Simulation summary

crystal; method; Hf-N bond length in the transition state (breaking bond) [angstrom]; ν_imag of the transition state (magnitude, slab frozen) [cm⁻¹]; net Bader charge of the adsorbate at the transition state [e]; ΔE_ZPE‡ for the forward reaction [eV]
Hf(NH2)F* fragmentation step giving HfF* + NH2* on a HfN(100) slab with an Hf/N mixed termination; rev-vdW-DF2; 3.25; 150; -0.64; -0.01